When Rb2As3 [Fmmm] is calculated with HSE06 + spin-orbit coupling, the undoped carriers of each sign (600 K) is 1.3e+16 per cm³ and the undoped carriers of each sign (900 K) is 6.1e+17 per cm³.
When DyPt3B (dysprosium platinum boride) [P4mm] is calculated with HSE06 hybrid DFT, the undoped carriers of each sign (300 K) is 2.8e+21 per cm³, the undoped carriers of each sign (600 K) is 2.8e+21 per cm³ and the undoped carriers of each sign (900 K) is 2.8e+21 per cm³.
When CsCl-type RuSi is calculated with HSE06 + spin-orbit coupling, the undoped carriers of each sign (300 K) is 1.7e+21 per cm³, the undoped carriers of each sign (600 K) is 1.8e+21 per cm³ and the undoped carriers of each sign (900 K) is 1.8e+21 per cm³.
We ran HSE06 + spin-orbit coupling on MoO3 [P4/nmm] and found that its undoped carriers of each sign (600 K) is 7.5e+16 per cm³ and its undoped carriers of each sign (900 K) is 1.6e+18 per cm³.
We ran HSE06 + spin-orbit coupling on LaPdSb (lanthanum palladium antimonide) [P63/mmc] and found that its undoped carriers of each sign (300 K) is 1.7e+20 per cm³, its undoped carriers of each sign (600 K) is 2.3e+20 per cm³ and its undoped carriers of each sign (900 K) is 3e+20 per cm³.
We ran HSE06 + spin-orbit coupling on BaSrTi2N4 [P4mm] and found that its undoped carriers of each sign (900 K) is 1.9e+15 per cm³.
We ran HSE06 + spin-orbit coupling on BaCa4Te5 [C2/m] and found that its undoped carriers of each sign (900 K) is 3.7e+14 per cm³.
We ran HSE06 + spin-orbit coupling on Cd1 Ga1 Sb1 Se1 [R3m] and found that its undoped carriers of each sign (600 K) is 3.5e+15 per cm³ and its undoped carriers of each sign (900 K) is 8.5e+16 per cm³.
When CuHgInTe3 (copper mercury indium telluride) [Cm] is calculated with r²SCAN + spin-orbit coupling (remark: The undoped crystal's own electrons and holes change the coefficient by 10 μV/K or more up to 10¹⁹ per cm³ at 300 K, up to 10¹⁹ at 600 K and up to 10²⁰ at 900 K, and the second set's often at heavier doping and lower temperature too. Those values, of which some even have their sign reversed, hang on the gap, and on giving electrons and holes the same relaxation time. r2SCAN usually makes a gap too narrow. HSE06 gives these bands a gap of 0.34 eV), the undoped carriers of each sign (300 K) is 6.5e+17 per cm³, the undoped carriers of each sign (600 K) is 2.9e+18 per cm³ and the undoped carriers of each sign (900 K) is 8.1e+18 per cm³.
When Bi2 Ge2 Se5 [P-3m1] is calculated with HSE06 + spin-orbit coupling, the undoped carriers of each sign (300 K) is 1.9e+15 per cm³, the undoped carriers of each sign (600 K) is 5.2e+17 per cm³ and the undoped carriers of each sign (900 K) is 5.3e+18 per cm³.
We ran HSE06 + spin-orbit coupling on BaCaMgAs2 (barium calcium magnesium arsenide) [Cmc21] and found that its undoped carriers of each sign (600 K) is 2.7e+14 per cm³ and its undoped carriers of each sign (900 K) is 2.7e+16 per cm³.
When As1 Sb2 Se2 [C2/m] is calculated with HSE06 + spin-orbit coupling, the undoped carriers of each sign (300 K) is 2.6e+16 per cm³, the undoped carriers of each sign (600 K) is 1.2e+18 per cm³ and the undoped carriers of each sign (900 K) is 6.4e+18 per cm³.
We ran HSE06 + spin-orbit coupling on La3TiP5 [P63/mcm] and found that its undoped carriers of each sign (300 K) is 1.8e+21 per cm³, its undoped carriers of each sign (600 K) is 1.8e+21 per cm³ and its undoped carriers of each sign (900 K) is 1.9e+21 per cm³.
We ran HSE06 + spin-orbit coupling on ScNbNi2Sn2 [R3m] and found that its undoped carriers of each sign (300 K) is 7.4e+14 per cm³, its undoped carriers of each sign (600 K) is 7.1e+17 per cm³ and its undoped carriers of each sign (900 K) is 9.1e+18 per cm³.
When HfZr2Pd4As4 (hafnium zirconium palladium arsenide) [Pm] is calculated with HSE06 + spin-orbit coupling, the undoped carriers of each sign (300 K) is 2.3e+20 per cm³, the undoped carriers of each sign (600 K) is 2.6e+20 per cm³ and the undoped carriers of each sign (900 K) is 3.3e+20 per cm³.
When NaBeAs (sodium beryllium arsenide) [P63/mmc] is calculated with HSE06 + spin-orbit coupling, the undoped carriers of each sign (900 K) is 1.2e+15 per cm³.
We ran r²SCAN + spin-orbit coupling on In2Sn2O7 (indium tin oxide) [Fd-3m] (remark: The undoped crystal's own electrons and holes change the coefficient by 10 μV/K or more up to 10¹⁸ per cm³ at 900 K, and the second set's often at heavier doping and lower temperature too. Those values hang on the gap, and on giving electrons and holes the same relaxation time. r2SCAN usually makes a gap too narrow. HSE06 gives these bands a gap of 1.96 eV) and found that its undoped carriers of each sign (600 K) is 1.5e+15 per cm³ and its undoped carriers of each sign (900 K) is 1e+17 per cm³.
We ran r²SCAN + spin-orbit coupling on Au3GeP7 [P21/m] (remark: The undoped crystal's own electrons and holes change the coefficient by 10 μV/K or more up to 10²⁰ per cm³ at 300 K, up to 10²¹ at 600 K and up to 10²¹ at 900 K, and the second set's often at heavier doping and lower temperature too. Those values hang on the overlap, and on giving electrons and holes the same relaxation time. r2SCAN can close a real gap. HSE06 gives these bands no gap) and found that its undoped carriers of each sign (300 K) is 1.8e+20 per cm³, its undoped carriers of each sign (600 K) is 2.2e+20 per cm³ and its undoped carriers of each sign (900 K) is 2.8e+20 per cm³.
We ran HSE06 + spin-orbit coupling on As2 Cu1 Ga3 Se2 [P-4m2] and found that its undoped carriers of each sign (600 K) is 1.4e+15 per cm³ and its undoped carriers of each sign (900 K) is 6.2e+16 per cm³.
We ran r²SCAN + spin-orbit coupling on CaBiO3 (calcium bismuth oxide) [P21/c] (remark: The undoped crystal's own electrons and holes change the coefficient by 10 μV/K or more up to 10¹⁹ per cm³ at 900 K, and the second set's often at heavier doping and lower temperature too. Those values hang on the gap, and on giving electrons and holes the same relaxation time. r2SCAN usually makes a gap too narrow. HSE06 gives these bands a gap of 1.44 eV) and found that its undoped carriers of each sign (600 K) is 1.9e+16 per cm³ and its undoped carriers of each sign (900 K) is 7.4e+17 per cm³.
We ran HSE06 + spin-orbit coupling on Sr3Al2Ge2 (strontium aluminum germanide) [Immm] and found that its undoped carriers of each sign (300 K) is 2.1e+21 per cm³, its undoped carriers of each sign (600 K) is 2.1e+21 per cm³ and its undoped carriers of each sign (900 K) is 2.1e+21 per cm³.
When Ag1 Cu2 P1 Se4 [I-42m] is calculated with HSE06 + spin-orbit coupling, the undoped carriers of each sign (600 K) is 1.1e+14 per cm³ and the undoped carriers of each sign (900 K) is 2e+16 per cm³.
We ran r²SCAN + spin-orbit coupling on antiperovskite Sr3SbN (remark: The undoped crystal's own electrons and holes change the coefficient by 10 μV/K or more up to 10¹⁸ per cm³ at 600 K and up to 10¹⁹ at 900 K, and the second set's often at heavier doping and lower temperature too. Those values, of which some even have their sign reversed, hang on the gap, and on giving electrons and holes the same relaxation time. r2SCAN usually makes a gap too narrow. HSE06 gives these bands a gap of 0.86 eV) and found that its undoped carriers of each sign (300 K) is 5.6e+14 per cm³, its undoped carriers of each sign (600 K) is 2.5e+17 per cm³ and its undoped carriers of each sign (900 K) is 2.7e+18 per cm³.
We ran HSE06 + spin-orbit coupling on ZrTe3 [P21/m] and found that its undoped carriers of each sign (300 K) is 1.1e+21 per cm³, its undoped carriers of each sign (600 K) is 1.1e+21 per cm³ and its undoped carriers of each sign (900 K) is 1.1e+21 per cm³.